First-principles data

We ran DFT-PBEsol on VSrSb2 in I4/mmm (+0.5% biaxial strain in the (110) plane) and found that its density of electronic states g(E) within roughly 0.2 eV on either side of the Fermi level is 0.667 states/eV per atom, its largest local magnetic moment (spin contribution) is 1.285 Bohr magnetons, its energy relative to the unstrained structure is 0.221 meV per atom and its average in-plane normal stress (+ tensile, − compressive) is 0.398 GPa.
We ran DFT-PBEsol on AuAg3Sn4 in P2/m (on the lattice of AuCu3Sn4) and found that its density of electronic states g(E) within roughly 0.2 eV on either side of the Fermi level is 0.286 states/eV per atom.
We ran DFT-r2SCAN on V2NbTa2C5 in Imm2 (on the lattice of Ti2NbTa2C5) and found that its density of electronic states g(E) within roughly 0.2 eV on either side of the Fermi level is 0.456 states/eV per atom.
When MnBC in P-6m2 is calculated with DFT (LDA), the density of electronic states g(E) within roughly 0.2 eV on either side of the Fermi level is 0.390 states/eV per atom, the Fermi velocity averaged over the Fermi surface is 4.284 10⁵ m/s, the spin polarisation of the electronic states near the Fermi level is -30.96 % and the largest local magnetic moment (spin contribution) is 3.050 Bohr magnetons.
When Ni2FeMn in Pmmm is calculated with DFT-PBEsol (remark: not the ground state), the density of electronic states g(E) within roughly 0.2 eV on either side of the Fermi level is 1.259 states/eV per atom, the Fermi velocity averaged over the Fermi surface is 2.236 10⁵ m/s, the spin polarisation of the electronic states near the Fermi level is 39.14 % and the largest local magnetic moment (spin contribution) is 2.280 Bohr magnetons.
When WGeSi in I4mm (+2% biaxial strain in the (001) plane) is calculated with DFT-PBEsol, the density of electronic states g(E) within roughly 0.2 eV on either side of the Fermi level is 0.158 states/eV per atom and the Fermi velocity averaged over the Fermi surface is 4.651 10⁵ m/s.
We ran PW91 on PtBaSi3 in I4mm (-0.5% uniaxial strain along [001]) and found that its density of electronic states g(E) within roughly 0.2 eV on either side of the Fermi level is 0.340 states/eV per atom.
We ran PBE+rVV10L on Sn4Pd in Ccce (remark: doubtful) and found that its density of electronic states g(E) within roughly 0.2 eV on either side of the Fermi level is 0.420 states/eV per atom.
We ran DFT-r2SCAN on ScGe2GaSe5 in P3m1 (remark: doubtful) and found that its density of electronic states g(E) within roughly 0.2 eV on either side of the Fermi level is 0.082 states/eV per atom.
We ran DFT-PBE on BaSrRu2O6 in Amm2 (+1% uniaxial strain along [100]) and found that its density of electronic states g(E) within roughly 0.2 eV on either side of the Fermi level is 0.648 states/eV per atom, its spin polarisation of the electronic states near the Fermi level is -5.22 %, its largest local magnetic moment (spin contribution) is 0.142 Bohr magnetons, its energy relative to the unstrained structure is 0.892 meV per atom and its uniaxial stress (tension positive) is 2.320 GPa.
We ran DFT-PBE on NaCl-type lanthanum monoarsenide (at 4 GPa) (remark: doubtful) and found that its density of electronic states g(E) within roughly 0.2 eV on either side of the Fermi level is 0.111 states/eV per atom.
We ran r2SCAN+rVV10 on WSnS3Se in P3m1 (-2% biaxial strain in the (0001) plane) and found that its density of electronic states g(E) within roughly 0.2 eV on either side of the Fermi level is 0.282 states/eV per atom.
We ran RPBE on PtZrSi4 in Amm2 and found that its density of electronic states g(E) within roughly 0.2 eV on either side of the Fermi level is 0.464 states/eV per atom.
We ran DFT-PBEsol on InCu in R-3m and found that its density of electronic states g(E) within roughly 0.2 eV on either side of the Fermi level is 0.358 states/eV per atom, its Fermi velocity averaged over the Fermi surface is 12.04 10⁵ m/s and its total energy with respect to the Imma structure is 68.66 meV per atom.
We ran DFT-PBEsol on AlIn3Sb2Bi2 in Fmm2 (+2% uniaxial strain along [010]) and found that its density of electronic states g(E) within roughly 0.2 eV on either side of the Fermi level is 0.322 states/eV per atom.
We ran DFT-PBE on Li2NiAlO4 in C2/m (+0.75% biaxial strain in the (001) plane) and found that its density of electronic states g(E) within roughly 0.2 eV on either side of the Fermi level is 0.222 states/eV per atom, its spin polarisation of the electronic states near the Fermi level is 99.99 % and its largest local magnetic moment (spin contribution) is 0.771 Bohr magnetons.
When PbCuP2 in I-42d is calculated with DFT-PBEsol, the density of electronic states g(E) within roughly 0.2 eV on either side of the Fermi level is 0.507 states/eV per atom.
We ran DFT-PBEsol on iron(II) chloride in R-3m and found that its density of electronic states g(E) within roughly 0.2 eV on either side of the Fermi level is 0.757 states/eV per atom, its Fermi velocity averaged over the Fermi surface is 1.599 10⁵ m/s, its spin polarisation of the electronic states near the Fermi level is -100 % and its largest local magnetic moment (spin contribution) is 3.422 Bohr magnetons. When FeCl2 (R-3m) is measured, the ordered moment is 4.4 μB (hexagonal, for Fe, neutron diffraction).
When SnRuPb2O6 in I4/m is calculated with SCAN, the density of electronic states g(E) within roughly 0.2 eV on either side of the Fermi level is 0.847 states/eV per atom and the largest local magnetic moment (spin contribution) is 0.000 Bohr magnetons.
When Sn2MoS6 in C2/m (+2% uniaxial strain along [100]) is calculated with rev-vdW-DF2, the density of electronic states g(E) within roughly 0.2 eV on either side of the Fermi level is 0.459 states/eV per atom, the spin polarisation of the electronic states near the Fermi level is 35.66 %, the largest local magnetic moment (spin contribution) is 0.479 Bohr magnetons, the energy relative to the unstrained structure is 3.113 meV per atom and the uniaxial stress (tension positive) is 2.391 GPa.
When AlAuAg in R3m is calculated with DFT-PBE, the density of electronic states g(E) within roughly 0.2 eV on either side of the Fermi level is 0.293 states/eV per atom and the Fermi velocity averaged over the Fermi surface is 9.740 10⁵ m/s.
We ran PBE+SOC on fluorite-type Sn2Pt (-2.4% biaxial strain in the (001) plane) and found that its density of electronic states g(E) within roughly 0.2 eV on either side of the Fermi level is 0.336 states/eV per atom and its Fermi velocity averaged over the Fermi surface is 8.308 10⁵ m/s.
When Co7Fe in Fmmm is calculated with DFT-PBE, the density of electronic states g(E) within roughly 0.2 eV on either side of the Fermi level is 1.055 states/eV per atom, the spin polarisation of the electronic states near the Fermi level is -72.19 % and the largest local magnetic moment (spin contribution) is 2.665 Bohr magnetons.
When Ni2CoFe3 in P4/mmm (+2% biaxial strain in the (001) plane) is calculated with DFT-r2SCAN, the density of electronic states g(E) within roughly 0.2 eV on either side of the Fermi level is 0.806 states/eV per atom, the spin polarisation of the electronic states near the Fermi level is -66.05 % and the largest local magnetic moment (spin contribution) is 2.971 Bohr magnetons.